[r2SCAN+D3(BJ)] Sn₂SSe₃ in P2/m, P-for-S substitution, 1 in 4: computed ε(lowest unoccupied) − ε(highest occupied) = 0.049 eV, computed max. energy gap near EF = 0.215 eV
[GGA-PBEsol] ZnGeCSe in I2₁2₁2₁, under +3% of biaxial strain in the (100) plane (on the ordered crystal's own axes): computed ε(lowest unoccupied) − ε(highest occupied) = 0.174 eV
[GGA-PBE] Pb₂Bi₂Te₅ in P3̄m1, Al-for-Pb substitution, 1 in 8: computed ε(lowest unoccupied) − ε(highest occupied) = 0.000 eV
[GGA-PBE] B20 FeSi, neutral Li interstitial, 32-atom cell: computed ε(lowest unoccupied) − ε(highest occupied) = 0.000 eV
[vdW-DF-cx] SnSSe in P3m1, Te-for-Se substitution (site 2 of 3), 1 in 12: computed ε(lowest unoccupied) − ε(highest occupied) = 0.189 eV
[rev-vdW-DF2] CdZnSeTe in Cm, neutral Cd on the Te site (site 2 of 3), 24-atom cell: computed ε(lowest unoccupied) − ε(highest occupied) = 0.000 eV
[GGA-PBEsol] CdSnSb2 in I-42d, under +0.75% of biaxial strain in the (001) plane: computed ε(lowest unoccupied) − ε(highest occupied) = 0.049 eV
[B3LYP] InAlO₃ in P6₃/mmc, neutral O vacancy (4-fold site), 40-atom cell: computed ε(lowest unoccupied) − ε(highest occupied) = 2.195 eV
[HSE06@PBE] SrSi₆N₈ in Imm2, C-for-N substitution (site 1 of 3), 6.25% C: computed ε(lowest unoccupied) − ε(highest occupied) = 1.891 eV, total magnetic moment per cell = 1 μB, maximum spin magnetic moment on a single atom = 0.209 μB
[r2SCAN meta-GGA] chalcopyrite CdGeAs₂ in I4̄2d, Ga-for-Cd substitution, 12.5% Ga: computed ε(lowest unoccupied) − ε(highest occupied) = 0.000 eV
[B3LYP] Mg₅ZnO₆ in Amm2, Au-for-Mg substitution (site 3 of 5), 1 in 20: computed ε(lowest unoccupied) − ε(highest occupied) = 2.199 eV, total magnetic moment per cell = 1 μB, maximum spin magnetic moment on a single atom = 0.444 μB
[GGA-PBEsol] CaAuAs in P63/mmc, La substituting for Ca, 12.5% La: computed ε(lowest unoccupied) − ε(highest occupied) = 0.000 eV
[GGA-PBE] GeSb2Se4, sheet: computed ε(lowest unoccupied) − ε(highest occupied) = 0.057 eV
[rSCAN] PbSnTe₂ in R3̄m, Tl-for-Sn substitution, 25% Tl: computed ε(lowest unoccupied) − ε(highest occupied) = 0.000 eV
[B3LYP] CsCuO₂ in Cmcm: computed ε(lowest unoccupied) − ε(highest occupied) = 3.170 eV
[GGA-PBEsol] Hf₂TiS₃Se₃ in P3m1: computed ε(lowest unoccupied) − ε(highest occupied) = 0.028 eV
[rev-vdW-DF2] W₃MoS₄Te₄ in P3m1, neutral Te vacancy (site 3 of 4), 36-atom cell: computed ε(lowest unoccupied) − ε(highest occupied) = 0.000 eV
[DFT-LDA] ZnGeP2 in P-4m2, Si substituting for P, 1 in 16: computed ε(lowest unoccupied) − ε(highest occupied) = 0.000 eV
[GGA-PBE] GaAlN₂ in P3m1, Mn-for-Al substitution (site 2 of 2), under +2% of biaxial strain in the (0001) plane, 25% Mn (remark: doubtful: the moment doesn't fit the electron count, so bands are partly filled on this k-mesh): computed ε(lowest unoccupied) − ε(highest occupied) = 0.000 eV
[HSE06@PBE] Li₆GeMoO₈ in P2, F-for-O substitution (next to 5 Li and 1 Mo), 6.25% F: computed ε(lowest unoccupied) − ε(highest occupied) = 2.219 eV, total magnetic moment per cell = 1 μB, maximum spin magnetic moment on a single atom = 0.738 μB
[GGA-PBEsol] W₃MoO₁₂ in P4, vanadium-for-W substitution (site 1 of 3), 1 in 6: computed ε(lowest unoccupied) − ε(highest occupied) = 0.000 eV
[GGA-PBE] Cd₂Hg₃Se₂Te₃ in Cm, neutral Hg vacancy (site 3 of 3), 30-atom cell: computed ε(lowest unoccupied) − ε(highest occupied) = 0.000 eV
[GGA-PBEsol] BaSn2 in P-3m1, Cs substituting for Ba, 16.7% Cs: computed ε(lowest unoccupied) − ε(highest occupied) = 0.000 eV
[GGA-PBEsol] SnSi₂Ge₃ in I4̄m2, under +1% of biaxial strain in the (001) plane: computed ε(lowest unoccupied) − ε(highest occupied) = 0.108 eV
[GGA-PBEsol] InAs in Cmc21, under +1.2% of biaxial strain in the (11-20) plane (remark: doubtful: the k-points may have missed a band edge, or a crossing of bands): computed ε(lowest unoccupied) − ε(highest occupied) = 0.020 eV
[GGA-PBEsol] InGaPSb in P222₁, neutral H interstitial, 32-atom cell: computed ε(lowest unoccupied) − ε(highest occupied) = 0.000 eV
[GGA-PBEsol] SnGe₅N₈ in F4̄3m, neutral Ge on the N site (next to 3 Ge and 1 Sn), 28-atom cell: computed ε(lowest unoccupied) − ε(highest occupied) = 0.000 eV
[GGA-PBEsol] antiperovskite Ca3PbO in Pm-3m, N substituting for O, 1 in 7: computed ε(lowest unoccupied) − ε(highest occupied) = 0.000 eV
[DFT-LDA] Bi2CoAlO6 in Pmm2 (remark: not the ground state): computed ε(lowest unoccupied) − ε(highest occupied) = 0.000 eV
[r2SCAN meta-GGA] SiGe in P6̄m2, In-for-Si substitution (next to 4 Ge), 25% In: computed ε(lowest unoccupied) − ε(highest occupied) = 0.000 eV
[PW91] CdS in I4/mmm, under +3% of biaxial strain in the (001) plane: computed ε(lowest unoccupied) − ε(highest occupied) = 0.000 eV
[GFN1-xTB (tight binding)] GeSi3 in Amm2, under +0.75% of biaxial strain in the (11-20) plane: computed ε(lowest unoccupied) − ε(highest occupied) = 0.000 eV